{"formula": "clean Ge(111)-2×2 with adatoms", "case": "neutral N atom on Ge's site, 1.66 nm² cell", "xc": "r2SCAN+rVV10", "mean N–host bond length, layer 1, threefold site [Å]": 1.94, "average N–host bond length for N in the third atomic layer [Å]": 2.07, "mean bond length ⟨d(N–host)⟩ for N at a site in the 6th atomic layer [Å]": 2.12}